Relaxed structures from a DFT study of Ge on Si's site at the Si core of the Lomer edge dislocation in SiC (F-43m)

They can include metastable forms and reference structures, such as a clean host or a free molecule. Learned potentials proposed many of the starting structures, and made any amorphous part.

The defect in the dipole's cell (C280GeSi279), relaxed in r2SCAN:
560
Lattice="15.3561 -15.482 -1.5404 15.3562 15.482 1.5401 0 0 12.3218" pbc="T T T"
Si 15.314 -13.821 0
C 13.916 -12.653 0
C 16.969 -12.726 0
Si 15.746 -9.397 0
Si 18.824 -9.441 0
Si 12.737 -9.32 0
Si 9.729 -9.208 0
C 14.275 -8.265 0
C 17.311 -8.303 0
C 20.425 -8.344 -0.004
C 8.187 -8.196 0
C 11.27 -8.208 0
Si 6.649 -5.163 0
Si 9.726 -5.163 0
Si 12.734 -5.073 0
Si 15.73 -4.989 0
Si 18.819 -4.947 0
Si 21.965 -4.878 0
Si 25.122 -4.878 0
C 8.187 -4.179 0
C 5.178 -4.061 0
C 11.196 -4.06 0
C 14.163 -3.907 0
C 17.213 -3.859 0
C 20.338 -3.79 0
C 26.749 -3.79 0
C 23.543 -3.691 0
Si 7.037 -1.043 -0.002
Si 9.337 -1.043 -0.001
Si 4.176 -0.681 -0.001
Si 12.199 -0.68 -0.001
Si 1.125 -0.583 0
Si 15.25 -0.583 0
Si 18.355 -0.515 0
Si 28.733 -0.515 0
Si 21.549 -0.364 0
Si 25.538 -0.363 0
C 15.067 -14.906 1.54
Si 14.072 -11.564 1.541
Si 17.119 -11.632 1.54
C 18.749 -10.56 1.54
C 15.661 -10.49 1.541
C 12.676 -10.375 1.54
Si 8.188 -7.184 1.54
Si 11.272 -7.188 1.541
Si 14.286 -7.196 1.541
Si 17.323 -7.192 1.54
Si 20.432 -7.199 1.54
Si 23.544 -7.206 1.54
C 6.641 -6.178 1.54
C 9.734 -6.178 1.541
C 12.777 -6.119 1.541
C 15.786 -6.082 1.54
C 18.864 -6.072 1.54
C 21.987 -6.034 1.54
Si 8.187 -3.177 1.54
Si 5.25 -3.018 1.54
Si 11.124 -3.018 1.54
Si 14.04 -2.822 1.541
Si 17.095 -2.758 1.54
Si 20.255 -2.666 1.54
Si 26.832 -2.665 1.54
Si 23.543 -2.536 1.54
C 6.771 -2.051 1.539
C 9.603 -2.051 1.54
C 3.93 -1.76 1.54
C 12.445 -1.76 1.54
C 15.463 -1.671 1.54
C 18.558 -1.611 1.54
C 28.529 -1.611 1.54
C 21.77 -1.479 1.54
C 25.317 -1.479 1.54
Si 6.237 1.424 1.532
Si 10.139 1.424 1.532
Si 3.049 1.596 1.541
Si 13.326 1.596 1.541
Si 16.417 1.661 1.54
Si 19.439 1.758 1.54
Si 27.649 1.758 1.54
Si 22.255 2.085 1.54
Si 24.833 2.086 1.54
C 8.187 2.349 1.483
C 4.784 2.654 1.541
C 11.591 2.654 1.541
C 14.762 2.756 1.541
C 17.815 2.829 1.541
C 20.701 3.047 1.54
C 26.387 3.048 1.54
C 23.544 3.322 1.54
Si 6.612 5.957 1.536
Si 9.764 5.958 1.535
Si 12.907 6.041 1.54
Si 15.986 6.085 1.541
Si 18.995 6.162 1.541
Si 22.003 6.274 1.54
C 8.188 7.113 1.54
C 11.306 7.138 1.536
C 14.42 7.178 1.54
C 17.456 7.217 1.54
C 20.461 7.274 1.541
Si 18.997 10.409 1.54
Si 12.912 10.535 1.54
Si 16.001 10.493 1.54
C 14.518 11.623 1.54
C 17.568 11.575 1.54
Si 15.314 -13.821 3.081
C 13.916 -12.653 3.081
C 16.969 -12.726 3.081
Si 15.746 -9.397 3.081
Si 18.824 -9.441 3.081
Si 12.737 -9.32 3.081
Si 9.729 -9.208 3.081
C 14.275 -8.265 3.081
C 17.311 -8.303 3.081
C 20.425 -8.344 3.085
C 8.187 -8.196 3.081
C 11.27 -8.208 3.081
Si 6.649 -5.163 3.081
Si 9.726 -5.163 3.081
Si 12.734 -5.073 3.081
Si 15.73 -4.989 3.081
Si 18.819 -4.947 3.081
Si 21.965 -4.878 3.081
Si 25.122 -4.878 3.081
C 8.188 -4.178 3.081
C 5.179 -4.06 3.081
C 11.196 -4.06 3.081
C 14.163 -3.907 3.081
C 17.213 -3.859 3.081
C 20.338 -3.79 3.081
C 26.749 -3.79 3.081
C 23.544 -3.692 3.081
Si 7.038 -1.044 3.08
Si 9.336 -1.044 3.081
Si 4.178 -0.679 3.081
Si 12.196 -0.679 3.081
Si 1.126 -0.583 3.081
Si 15.249 -0.583 3.081
Si 18.354 -0.515 3.081
Si 28.733 -0.515 3.081
Si 21.549 -0.364 3.081
Si 25.538 -0.364 3.081
C 5.9 0.374 3.081
C 10.475 0.374 3.081
C 2.8 0.513 3.081
C 13.575 0.514 3.081
C 16.664 0.576 3.081
C 19.761 0.673 3.081
C 27.327 0.673 3.081
C 22.725 1.068 3.081
C 24.363 1.069 3.081
Ge 8.187 3.576 3.081
Si 4.895 3.765 3.081
Si 11.48 3.765 3.081
Si 14.613 3.85 3.081
Si 17.66 3.917 3.081
Si 20.61 4.099 3.081
Si 26.478 4.1 3.081
Si 23.544 4.287 3.081
C 6.538 4.828 3.081
C 9.837 4.828 3.081
C 12.982 4.922 3.081
C 16.071 4.992 3.081
C 19.056 5.107 3.081
C 22.014 5.269 3.081
C 25.074 5.269 3.081
Si 11.299 8.282 3.081
Si 14.408 8.29 3.081
Si 17.445 8.286 3.081
Si 20.459 8.294 3.081
C 9.744 9.448 3.081
C 12.867 9.41 3.081
C 15.945 9.4 3.081
C 18.954 9.363 3.081
Si 14.636 12.724 3.081
Si 17.691 12.66 3.081
C 16.267 13.811 3.081
C 15.067 -14.906 4.621
Si 14.073 -11.564 4.621
Si 17.123 -11.632 4.621
C 18.76 -10.561 4.621
C 15.664 -10.49 4.621
C 12.677 -10.375 4.621
Si 8.188 -7.184 4.621
Si 11.272 -7.188 4.621
Si 14.286 -7.196 4.621
Si 17.323 -7.192 4.621
Si 20.431 -7.199 4.623
Si 23.544 -7.206 4.621
C 6.641 -6.178 4.621
C 9.734 -6.178 4.621
C 12.777 -6.119 4.621
C 15.786 -6.082 4.621
C 18.864 -6.072 4.622
C 21.988 -6.034 4.621
Si 8.187 -3.177 4.621
Si 5.251 -3.019 4.621
Si 11.124 -3.018 4.621
Si 14.04 -2.822 4.621
Si 17.095 -2.758 4.621
Si 20.255 -2.666 4.621
Si 26.832 -2.665 4.621
Si 23.544 -2.536 4.621
C 6.771 -2.051 4.622
C 9.603 -2.051 4.622
C 3.93 -1.76 4.621
C 12.445 -1.76 4.621
C 15.463 -1.671 4.621
C 18.558 -1.611 4.621
C 28.529 -1.611 4.621
C 21.77 -1.479 4.621
C 25.317 -1.479 4.621
Si 6.236 1.424 4.629
Si 10.14 1.424 4.629
Si 3.049 1.596 4.621
Si 13.326 1.596 4.621
Si 16.417 1.661 4.621
Si 19.439 1.758 4.621
Si 27.649 1.758 4.621
Si 22.255 2.085 4.621
Si 24.833 2.086 4.621
C 4.784 2.654 4.621
C 11.591 2.654 4.621
C 14.762 2.756 4.621
C 17.815 2.829 4.621
C 20.701 3.048 4.621
C 26.386 3.048 4.621
C 23.544 3.322 4.621
Si 6.611 5.958 4.626
Si 9.764 5.957 4.626
Si 12.907 6.041 4.622
Si 15.986 6.085 4.621
Si 18.995 6.162 4.621
Si 22.003 6.274 4.621
C 8.188 7.113 4.621
C 11.306 7.138 4.625
C 14.42 7.178 4.621
C 17.456 7.217 4.621
C 20.461 7.274 4.621
Si 18.997 10.409 4.621
Si 12.913 10.535 4.621
Si 16.001 10.493 4.621
C 14.518 11.623 4.621
C 17.568 11.575 4.621
C 8.188 2.351 4.677
Si 15.314 -13.82 6.161
C 13.916 -12.652 6.161
C 16.969 -12.725 6.161
Si 15.747 -9.397 6.161
Si 18.828 -9.443 6.161
Si 12.737 -9.32 6.161
Si 9.729 -9.208 6.161
C 20.431 -8.352 6.161
C 14.276 -8.265 6.161
C 17.313 -8.305 6.161
C 8.187 -8.196 6.161
C 11.27 -8.208 6.161
Si 6.649 -5.163 6.161
Si 9.726 -5.163 6.161
Si 12.734 -5.073 6.161
Si 15.731 -4.989 6.161
Si 18.819 -4.947 6.162
Si 21.966 -4.878 6.161
Si 25.122 -4.878 6.161
C 8.188 -4.179 6.161
C 5.178 -4.061 6.161
C 11.197 -4.06 6.162
C 14.163 -3.907 6.161
C 17.213 -3.859 6.162
C 20.338 -3.79 6.161
C 26.749 -3.79 6.161
C 23.544 -3.691 6.161
Si 7.037 -1.043 6.162
Si 9.337 -1.043 6.163
Si 4.176 -0.681 6.163
Si 12.199 -0.68 6.163
Si 1.125 -0.583 6.161
Si 15.25 -0.583 6.161
Si 18.355 -0.515 6.161
Si 28.733 -0.515 6.161
Si 21.55 -0.364 6.161
Si 25.538 -0.363 6.161
C 5.892 0.369 6.165
C 10.483 0.369 6.166
C 2.798 0.513 6.161
C 13.576 0.513 6.161
C 16.664 0.576 6.161
C 19.761 0.673 6.161
C 27.327 0.673 6.161
C 22.725 1.068 6.161
C 24.363 1.069 6.161
Si 8.187 3.568 6.173
Si 4.908 3.76 6.161
Si 11.467 3.76 6.161
Si 14.608 3.849 6.161
Si 17.658 3.917 6.161
Si 20.609 4.099 6.161
Si 26.478 4.1 6.161
Si 23.544 4.287 6.161
C 6.597 4.782 6.16
C 9.778 4.782 6.16
C 12.971 4.921 6.161
C 16.067 4.992 6.161
C 19.054 5.107 6.161
C 22.014 5.269 6.161
C 25.074 5.269 6.161
Si 11.3 8.283 6.163
Si 14.408 8.29 6.162
Si 17.445 8.285 6.161
Si 20.459 8.294 6.161
C 9.744 9.448 6.162
C 12.867 9.41 6.163
C 15.945 9.4 6.161
C 18.954 9.363 6.161
Si 14.636 12.724 6.161
Si 17.691 12.66 6.161
C 16.267 13.811 6.161
C 15.067 -14.906 7.701
Si 14.074 -11.564 7.701
Si 17.123 -11.632 7.701
C 18.76 -10.561 7.701
C 15.664 -10.49 7.701
C 12.677 -10.375 7.701
Si 8.188 -7.184 7.701
Si 11.272 -7.188 7.701
Si 14.287 -7.197 7.701
Si 17.325 -7.193 7.701
Si 20.434 -7.203 7.701
Si 23.544 -7.207 7.701
C 6.641 -6.178 7.701
C 9.734 -6.178 7.701
C 12.777 -6.119 7.701
C 15.787 -6.083 7.701
C 18.866 -6.074 7.701
C 21.988 -6.035 7.701
Si 8.187 -3.178 7.702
Si 5.25 -3.019 7.702
Si 11.124 -3.019 7.702
Si 14.041 -2.823 7.702
Si 17.095 -2.758 7.701
Si 20.255 -2.665 7.701
Si 26.832 -2.665 7.701
Si 23.544 -2.536 7.701
C 6.771 -2.053 7.702
C 9.603 -2.052 7.702
C 3.929 -1.762 7.702
C 12.446 -1.761 7.702
C 15.464 -1.671 7.701
C 18.558 -1.611 7.701
C 28.529 -1.611 7.701
C 21.77 -1.479 7.701
C 25.317 -1.479 7.701
Si 6.232 1.431 7.703
Si 10.143 1.431 7.704
Si 3.047 1.596 7.701
Si 13.328 1.596 7.701
Si 16.417 1.661 7.701
Si 19.439 1.758 7.701
Si 27.649 1.759 7.701
Si 22.255 2.085 7.701
Si 24.833 2.086 7.701
C 8.187 2.407 7.71
C 4.78 2.654 7.702
C 11.595 2.654 7.702
C 14.763 2.756 7.701
C 17.815 2.829 7.701
C 20.701 3.048 7.701
C 26.387 3.048 7.701
C 23.544 3.322 7.701
Si 6.622 5.945 7.701
Si 9.753 5.945 7.701
Si 12.904 6.039 7.701
Si 15.984 6.084 7.701
Si 18.994 6.162 7.701
Si 22.002 6.274 7.701
C 8.188 7.111 7.701
C 11.3 7.13 7.701
C 14.418 7.177 7.701
C 17.455 7.217 7.701
C 20.461 7.274 7.701
Si 18.997 10.409 7.701
Si 12.912 10.535 7.702
Si 16 10.493 7.702
C 14.518 11.623 7.702
C 17.568 11.575 7.701
Si 15.314 -13.82 9.242
C 13.916 -12.652 9.242
C 16.969 -12.725 9.242
Si 15.747 -9.397 9.242
Si 18.828 -9.443 9.242
Si 12.737 -9.32 9.242
Si 9.729 -9.208 9.242
C 20.431 -8.352 9.242
C 14.276 -8.265 9.242
C 17.313 -8.305 9.242
C 8.187 -8.196 9.242
C 11.27 -8.208 9.242
Si 6.649 -5.164 9.242
Si 9.726 -5.164 9.242
Si 12.735 -5.073 9.242
Si 15.731 -4.989 9.241
Si 18.819 -4.947 9.241
Si 21.966 -4.878 9.241
Si 25.121 -4.878 9.241
C 8.188 -4.18 9.242
C 5.178 -4.061 9.242
C 11.197 -4.061 9.242
C 14.164 -3.908 9.241
C 17.214 -3.859 9.241
C 20.338 -3.79 9.241
C 26.749 -3.79 9.241
C 23.544 -3.691 9.241
Si 7.037 -1.043 9.241
Si 9.337 -1.042 9.242
Si 4.176 -0.68 9.242
Si 12.199 -0.68 9.242
Si 1.125 -0.583 9.242
Si 15.25 -0.583 9.242
Si 18.355 -0.515 9.242
Si 28.733 -0.515 9.241
Si 21.549 -0.364 9.242
Si 25.538 -0.363 9.241
C 5.896 0.373 9.242
C 10.479 0.373 9.242
C 2.799 0.514 9.242
C 13.576 0.514 9.242
C 16.664 0.576 9.242
C 19.761 0.673 9.242
C 27.327 0.674 9.242
C 22.726 1.068 9.242
C 24.363 1.07 9.242
Si 8.188 3.576 9.241
Si 4.907 3.76 9.242
Si 11.468 3.76 9.242
Si 14.608 3.849 9.242
Si 17.658 3.917 9.242
Si 20.609 4.099 9.242
Si 26.478 4.1 9.241
Si 23.544 4.287 9.242
C 6.596 4.783 9.242
C 9.779 4.783 9.242
C 12.971 4.921 9.242
C 16.067 4.992 9.242
C 19.054 5.107 9.242
C 22.013 5.269 9.242
C 25.074 5.269 9.241
Si 11.297 8.279 9.242
Si 14.407 8.289 9.242
Si 17.444 8.285 9.242
Si 20.459 8.294 9.241
C 9.743 9.447 9.242
C 12.865 9.408 9.242
C 15.944 9.399 9.242
C 18.954 9.362 9.242
Si 14.636 12.724 9.242
Si 17.69 12.659 9.242
C 16.267 13.811 9.242
C 15.067 -14.906 10.782
Si 14.074 -11.564 10.782
Si 17.123 -11.632 10.782
C 18.76 -10.561 10.782
C 15.664 -10.49 10.782
C 12.677 -10.375 10.782
Si 8.188 -7.184 10.782
Si 11.272 -7.188 10.782
Si 14.286 -7.196 10.782
Si 17.324 -7.192 10.781
Si 20.431 -7.199 10.78
Si 23.544 -7.206 10.781
C 6.641 -6.178 10.782
C 9.734 -6.178 10.782
C 12.777 -6.119 10.782
C 15.786 -6.082 10.782
C 18.864 -6.072 10.78
C 21.988 -6.034 10.781
Si 8.187 -3.178 10.781
Si 5.25 -3.019 10.781
Si 11.124 -3.019 10.782
Si 14.041 -2.823 10.782
Si 17.095 -2.758 10.782
Si 20.255 -2.666 10.782
Si 26.832 -2.665 10.782
Si 23.543 -2.536 10.782
C 6.771 -2.053 10.781
C 9.603 -2.052 10.781
C 3.929 -1.762 10.781
C 12.446 -1.761 10.781
C 15.464 -1.671 10.782
C 18.558 -1.611 10.782
C 28.529 -1.611 10.782
C 21.77 -1.479 10.782
C 25.317 -1.479 10.782
Si 6.233 1.431 10.78
Si 10.143 1.432 10.78
Si 3.048 1.596 10.782
Si 13.328 1.596 10.782
Si 16.417 1.661 10.782
Si 19.439 1.758 10.782
Si 27.649 1.759 10.782
Si 22.255 2.085 10.782
Si 24.833 2.086 10.782
C 8.188 2.406 10.773
C 4.78 2.654 10.782
C 11.595 2.654 10.782
C 14.763 2.756 10.782
C 17.815 2.829 10.782
C 20.701 3.048 10.782
C 26.387 3.049 10.782
C 23.544 3.322 10.782
Si 6.622 5.945 10.782
Si 9.753 5.945 10.782
Si 12.904 6.039 10.782
Si 15.984 6.084 10.782
Si 18.994 6.162 10.782
Si 22.002 6.274 10.782
C 8.187 7.111 10.782
C 11.3 7.13 10.782
C 14.418 7.177 10.782
C 17.455 7.217 10.782
C 20.461 7.274 10.782
Si 18.996 10.409 10.782
Si 12.912 10.535 10.781
Si 16 10.493 10.782
C 14.517 11.623 10.781
C 17.567 11.574 10.782
C 5.891 0.369 12.317
C 10.483 0.369 12.318
C 2.798 0.513 12.322
C 13.576 0.513 12.322
C 16.664 0.575 12.322
C 19.761 0.673 12.322
C 27.327 0.673 12.322
C 22.726 1.068 12.322
C 24.363 1.07 12.322
Si 8.187 3.568 12.31
Si 4.908 3.76 12.323
Si 11.467 3.76 12.323
Si 14.608 3.849 12.322
Si 17.658 3.917 12.322
Si 20.609 4.099 12.322
Si 26.478 4.1 12.322
Si 23.544 4.287 12.322
C 6.597 4.782 12.324
C 9.778 4.781 12.324
C 12.971 4.921 12.323
C 16.067 4.992 12.322
C 19.054 5.107 12.322
C 22.014 5.269 12.322
C 25.074 5.269 12.322
Si 11.3 8.283 12.32
Si 14.408 8.29 12.322
Si 17.445 8.285 12.322
Si 20.459 8.294 12.322
C 9.743 9.448 12.322
C 12.867 9.41 12.321
C 15.945 9.4 12.322
C 18.954 9.363 12.322
Si 14.636 12.724 12.322
Si 17.69 12.659 12.322
C 16.267 13.811 12.322
